Calculations on PtCuIn3Sn (Pmm2) (wavelength: 800, thickness: 10) with PBEsol yield a chroma C* of 2, a share of sunlight that a flat surface absorbs of 27 %, a transmittance of daylight through a film 10 nm thick of 17 %, a width of the hyperbolic range of photon energy of 0.00 eV and a contrast of the reflectance between polarisations at 800 nm of 2 points.

With r²SCAN, we obtain for CaPO3F (P21/m) an electronic permittivity of 2.46, a lowest optical vibration at Γ of 73 cm⁻¹ and a highest vibration at Γ, with the longitudinal shift of 1276 cm⁻¹.

Calculations on ordered Na1.75Li0.25O (P-43m, #215) with r²SCAN yield a magnetic moment of 0.0 μB/atom.

With HSE06, we obtain for As2 Ge2 Se5 (P-3m1, #164) a calculated band gap of 0.7 eV.

With r²SCAN+D4, we obtain for Cd(SCN)2 (C2/m) a lowest optical vibration at Γ of 57 cm⁻¹ and a highest vibration at Γ, with the longitudinal shift of 2224 cm⁻¹.

With r²SCAN, we obtain for Ba2 Br1 H3 (P-3m1, #164) a magnetic moment of 0.0 μB/atom.

As measured, Cl2 Cr1 (orthorhombic, Pnnm) has a formation enthalpy of -94.5 kcal/mol, or -1.37 eV/atom (298 K). With r²SCAN+rVV10, we obtain for Cl2 Cr1 (P42/mnm, #136) a formation energy of -1.4 eV/atom.

Calculations on Li1 N2 Pa1 (R-3m, #166) with r²SCAN (remark: without LO-TO splitting) yield a highest zone-center phonon of 637 cm-1.

With r²SCAN, we obtain for As1 Li4 Pd2 (R-3m, #166) a density of 5.46 g/cm³, an energy above competing phases of 172 meV/atom, a cohesive energy of 2.93 eV/atom and a states at Fermi level of 0.33 per eV per atom.

Calculations on 2H-LiNbS2 (P63/mmc) with HSE06 yield a calculated band gap of 1.1 eV.

With HSE06, we obtain for Ba2 H2 I3 K1 (I4mm, #107) a calculated band gap of 4.1 eV.

With r²SCAN, we obtain for As1 In2 Li6 P3 (C2, #5) (without spin polarization) a density of 3.29 g/cm³.

Calculations on Be1 Zn1 Zr1 (P63mc, #186) with isotropic Eliashberg theory in PBEsol yield a superconducting temperature by isotropic Eliashberg theory of 0.0 K.

With r²SCAN+rVV10, we obtain for Ca1 I1 Li1 Te1 (P4/mmm, #123) a formation energy of -1.6 eV/atom.

Calculations on As1 B3 S3 Se3 (Pa-3, #205) with HSE06 yield a calculated least direct gap of 3.16 eV.

With r²SCAN, we obtain for B2 C2 Y1 (Pbam, #55) a formation energy of -0.5 eV/atom.